First-principles data

Calculations on the Ir_Ti^0 defect in calcium titanium iridium oxide CaTi2IrO8 (Cmmm, #65) (24-atom cell, from the pure elements) with LAK (remark: doubtful: it includes the strain energy of another functional's geometry) yield an energy of formation of 6.72 eV.
With vdW-DF, we obtain for the V_Hg^0 defect (site 3 of 3) in Cd3Hg3SeTe5 (Pmm2, #25) (24-atom cell, from the pure elements) (remark: doubtful: it includes the strain energy of another functional's geometry) an energy of formation of 0.84 eV.
Calculations on the V_As^0 defect (next to 2 La and 4 Y) in lanthanum yttrium arsenide LaY3As4 (Cmmm, #65) (48-atom cell, from the pure elements) with DFT-HSE06 (remark: doubtful: it includes the strain energy of another functional's geometry) yield an energy of formation of 3.43 eV.
Calculations on the Na_i^0 defect in potassium sodium silver phosphide KNa2Ag3P2 (R-3m, #166) (32-atom cell, from the pure elements) with DFT (LDA) yield an energy of formation of 0.83 eV.
Calculations on the V_O^0 defect in AgNO3 (R-3c, #167) (30-atom cell, from the pure elements) with MACE-MPA-0 (machine-learned potential) yield an energy of formation of 1.24 eV.
Calculations on the V_Sc^0 defect in intermetallic Sc2Cu2Bi (P4/mbm, #127) (30-atom cell, from the pure elements) with r2SCAN+rVV10 yield an energy of formation of 3.12 eV.
With r2SCAN+rVV10, we obtain for a neutral K vacancy in CsKIn2Pb2 (P4mm) (24-atom cell, from the pure elements) an energy of formation of 1.43 eV.
Calculations on the B_i^0 defect in lanthanum zinc tin germanide La2Zn4SnGe3 (P-4m2, #115) (30-atom cell, from the pure elements) with DFT-r2SCAN yield an energy of formation of 1.55 eV.
Calculations on the V_Ba^0 defect (11-fold site) in Ba2S4Si (Ama2, #40) (28-atom cell, from the pure elements) with DFT-r2SCAN yield an energy of formation of 7.73 eV.
Calculations on a neutral N interstitial in MnPdNi4 (F-43m) (24-atom cell, from the pure elements) with optB88-vdW (remark: doubtful: it includes the strain energy of another functional's geometry) yield an energy of formation of 0.90 eV.
Calculations on a neutral Si-on-Ge antisite in GeSi5 (P2/c) (48-atom cell, Ge-rich) with LAK (remark: doubtful: it includes the strain energy of another functional's geometry) yield an energy of formation of -0.15 eV.
Calculations on a neutral N vacancy (next to 1 Hf, 2 Ti and 3 Zr) in HfZr2TiN4 (I-4m2) (32-atom cell, from the pure elements) with PET-OMat-S (machine-learned potential) yield an energy of formation of 3.04 eV.
Calculations on the V_Mo^0 defect (site 1 of 3) in intermetallic TaWMo6 (P4/mmm, #123) (32-atom cell, from the pure elements) with DFT-r2SCAN yield an energy of formation of 4.13 eV.
Calculations on the Nb_Ta^0 defect (site 2 of 2) in vanadium niobium tantalum carbide V2NbTa2C5 (R3m, #160) (40-atom cell, from the pure elements) with DFT-HSE06 (remark: doubtful: it includes the strain energy of another functional's geometry) yield an energy of formation of 0.07 eV.
Calculations on a neutral Mn-on-Ni antisite in MnFe4CoNi2 (P2/m) (32-atom cell, from the pure elements) with DFT-r2SCAN (remark: doubtful: it includes the strain energy of another functional's geometry) yield an energy of formation of 0.96 eV.
With DFT-r2SCAN, we obtain for the V_Ba^0 defect in barium titanium oxide Ba2Ti5O9 (P4/mmm, #123) (32-atom cell, from the pure elements) an energy of formation of 4.69 eV.
Calculations on a neutral Si vacancy (4-fold site) in SrCuSi3 (I4mm) (25-atom cell, from the pure elements) with DFT-r2SCAN yield an energy of formation of 0.73 eV.
With AM05, we obtain for a neutral Al vacancy in RbAlC2O6 (R-3) (40-atom cell, from the pure elements) (remark: doubtful: it includes the strain energy of another functional's geometry) an energy of formation of 11.98 eV.
With SCAN+rVV10, we obtain for the V_Zn^0 defect (site 3 of 3) in Mg2Se3Te2Zn3 (Cm, #8) (30-atom cell, from the pure elements) (remark: doubtful: it includes the strain energy of another functional's geometry) an energy of formation of 3.30 eV.
With DFT-HSE06, we obtain for the Sb_N^0 defect in Ga4NP2Sb (P3m1, #156) (32-atom cell, from the pure elements) (remark: doubtful: it includes the strain energy of another functional's geometry) an energy of formation of -1.19 eV.
Calculations on the Ti_Sc^0 defect in intermetallic ScTi2Al4 (I4/mmm, #139) (28-atom cell, from the pure elements) with DFT-HSE06 (remark: doubtful: it includes the strain energy of another functional's geometry) yield an energy of formation of 0.84 eV.
With r2SCAN+SOC, we obtain for a neutral B interstitial in RuRhAl12 (Amm2) (28-atom cell, from the pure elements) an energy of formation of 1.27 eV.
Calculations on a neutral Te-on-Mn antisite in Ag2MnGeTe4 (I-42m) (32-atom cell, from the pure elements) with PET-OMat-S (machine-learned potential) yield an energy of formation of 1.43 eV.
With DFT-r2SCAN, we obtain for a neutral Sb vacancy in BaAuSb (P63/mmc) (24-atom cell, from the pure elements) an energy of formation of 2.79 eV.
Calculations on a neutral Ge-on-Si antisite (site 3 of 5) in VW2GeSi5 (I4mm) (36-atom cell, from the pure elements) with DFT-HSE06 (remark: doubtful: it includes the strain energy of another functional's geometry) yield an energy of formation of 0.76 eV.
Calculations on the O_i^0 defect in Ge2LaO7Sc (C2, #5) (33-atom cell, from the pure elements) with vdW-DF-cx (remark: doubtful: it includes the strain energy of another functional's geometry) yield an energy of formation of 1.02 eV.
Calculations on the V_Ba^0 defect (site 1 of 2) in barium scandium iron oxide Ba3ScFe2O9 (P-3m1, #164) (30-atom cell, from the pure elements) with DFT-HSE06 (remark: doubtful: it includes the strain energy of another functional's geometry) yield an energy of formation of 9.98 eV.
Calculations on the V_F^0 defect in FLaPRh (P4/nmm, #129) (32-atom cell, from the pure elements) with PET-MAD-S 1.6 (machine-learned potential) yield an energy of formation of 6.39 eV.
With DFT-HSE06, we obtain for the Pb_Se^0 defect (next to 2 Pb and 4 Sn) in lead tin selenide PbSn4Se5 (C2/m, #12) (30-atom cell, from the pure elements) (remark: doubtful: it includes the strain energy of another functional's geometry) an energy of formation of 2.30 eV.
Calculations on the O_i^0 defect in intermetallic Ca3Ga4Al2 (C2/m, #12) (27-atom cell, from the pure elements) with DFT-HSE06 (remark: doubtful: it includes the strain energy of another functional's geometry) yield an energy of formation of -4.16 eV.
Calculations on a neutral Au-on-Pd antisite (4-fold site) in Ba2Pd3AuSn4 (P-4m2) (30-atom cell, from the pure elements) with r2SCAN+D3(BJ) yield an energy of formation of 0.19 eV.
With MACE-MPA-0 (machine-learned potential), we obtain for the V_S^0 defect (next to 3 Cd and 1 Mg) in ordered Mg0.4Cd0.6S (Imm2, #44) (30-atom cell, from the pure elements) an energy of formation of 2.89 eV.